## amorphous phase of In-Ga-Zn-O with 1:4:1 cation stoichiometry, O atom (neighbours Ga at 1.86 Å (which has 5 O), Ga at 1.86 Å (3 O); 3.15 Å from the defect) at an O vacancy (charge 0; the missing O was bonded to 3 Ga; nearest metals Ga at 1.5 Å, Ga at 1.7 Å, Ga at 2.5 Å, Ga at 3.3 Å and Ga at 3.5 Å)
r2SCAN results
remark: such values missed their lab check; a learned potential made the glass
quadrupole coupling C_Q of ¹⁷O: 6.57 MHz
field-gradient asymmetry η: 0.40

## Ir(CH3NC(CH3)NCH2)(CO)2 adsorbed on Ir(111) precovered with 23.6 B per nm², A = 1.61 nm²
rev-vdW-DF2 results
remark: the surface itself rearranges; the search may have missed a lower arrangement of the layer
shortest bond from adsorbate Ir to surface B: 2.20 Å
shortest bond from adsorbate C to surface B: 1.59 Å
shortest bond from adsorbate N to surface B: 1.50 Å
longest C-N bond length within the adsorbate: 1.53 Å
longest Ir-C bond length within the adsorbate: 2.16 Å
C-C bond length within the adsorbate: 1.50 Å

## adsorbate-free CaO(100), reaction CaCl2* + pyridine(g) → CaCl2(py)* (py = pyridine) at a top Ca atom (originally bonded to 5 O), cell area 1.37 nm²
HSE06-D3(BJ)//r2SCAN+rVV10 results
remark: not checked against measurements; a state may be metastable
reaction energy of the ligand's uptake: -0.98 eV

## Hf0.75Zr0.25O2 in the tetragonal P42/nmc structure with Al replacing 6.25% of the cations, charge-balanced by vacancies on 1.56% of the O sites, fully relaxed, single Hf23Zr7Al2O63 SQS
PBEsol results
remark: not checked against measurements; the tetragonal cell is distorted, and is tetragonal only on average; the cell is held, and may deform if free
mean optical permittivity: 5.12

## hydroxylated monoclinic HfO2(-111), with 2.3 terminal OH and 2.3 bridging OH per nm², reaction O-H* + Fe(iPr-amd)2 → O-Fe(iPr-amd)* + HiPr-amd (first ligand exchange; iPr-amd = N,N'-diisopropylacetamidinato), 1.31 nm² cell
r2SCAN+rVV10 results
remark: not checked against measurements
adsorption energy before reaction (negative if bound): -1.93 eV
reaction energy (from the separated reactants to the separated products): -1.03 eV
reaction energy (from the separated reactants to the separated products, at the best site found): -1.37 eV
reaction energy (from the separated reactants to the adsorbed products, before desorption): -2.33 eV
desorption energy of the gaseous product: 1.30 eV

## Ir at the symmetric Σ17 [001] tilt grain boundary with (530) boundary plane in bcc Mo, segregation site: most open Mo, boundary area per solute atom = 0.87 nm²
r2SCAN results
remark: this method missed its lab check
segregation energy from a substitutional site in bulk Mo (negative if bound): -0.67 eV

## the gas-phase protolysis SiH2I2 + CH3SH → SiH2ISCH3 + HI
transition-state theory with Eckart tunneling on r2SCAN-D4//ωB97X-D3(BJ) results
remark: the same calculation in ωB97M-V missed its lab check on rates; part of the path wasn't followed, so the barrier may be higher
log10 of the rate constant in cm³ molecule⁻¹ s⁻¹ (100 °C, high-pressure limit): -22.2
log10 of the rate constant in cm³ molecule⁻¹ s⁻¹ (200 °C, high-pressure limit): -20.5
log10 of the rate constant in cm³ molecule⁻¹ s⁻¹ (300 °C, high-pressure limit): -19.4
log10 of the rate constant in cm³ molecule⁻¹ s⁻¹ (400 °C, high-pressure limit): -18.6

## bare W(110) surface, reacted TiBr4 (split into Br2Ti (on W) and 2 × Br (on W)), adsorbate coverage of 0.88 per nm²
r2SCAN on r2SCAN+rVV10 geometries results
remark: other products may be lower
work function with the adsorbate: 4.29 eV

## hydroxylated bixbyite Y2O3(111) surface bearing 3.1 bridging OH/nm², after 3.1 OH/nm² were substituted by Br, reaction OH(surface) + 1/2 Br2(g) → Br(surface) + 1/2 O2(g) + 1/2 H2(g), cell area 1.94 nm²
HSE06//r2SCAN+rVV10 results
remark: not checked against measurements
mean reaction energy (from zero up to this coverage): 1.33 eV

## amorphous In-Zn oxide (In:Zn = 1:5), In atom (bonded to 5 O; 3.57 Å from the defect) at an O vacancy (charge +2; the missing O was bonded to 1 In and 3 Zn; nearest metals Zn at 2.0 Å, Zn at 2.2 Å, Zn at 2.5 Å, In at 2.6 Å and In at 3.3 Å)
LAK on r2SCAN geometries results
remark: such values missed their lab check, which had only other elements; a learned potential made the glass
quadrupole coupling C_Q of ¹¹⁵In: -224 MHz

## elementary reaction ZrI4(ads) + AlI3(ads) → AlI4(ads) + ZrI3(ads) on the Al-terminated (110) surface of ZrAl3 (D0_23)
harmonic transition-state theory on RPBE//rev-vdW-DF2 results
remark: the path's real top is probably higher; only an estimate, as no saddle converged; further bonds break past the saddle
log10 of the forward rate constant in s⁻¹ (200 °C, per site at unit coverages): 1.9
log10 of the forward rate constant in s⁻¹ (300 °C, per site at unit coverages): 3.8
log10 of the forward rate constant in s⁻¹ (400 °C, per site at unit coverages): 5.1
log10 of the backward rate constant in s⁻¹ (300 °C, per site at unit coverages): 12.0

## (111)-oriented bixbyite Sc2O3 with a clean surface, reaction Sc(CF3COO)2* + CF3COOH(g) → Sc(CF3COO)3* + H* (on O) at a top Sc atom (originally bonded to 5 O), cell area 1.67 nm²
ωB97M-V//r2SCAN+rVV10 results
remark: not checked against measurements; a state may be metastable
reaction energy of the ligand's uptake: -2.47 eV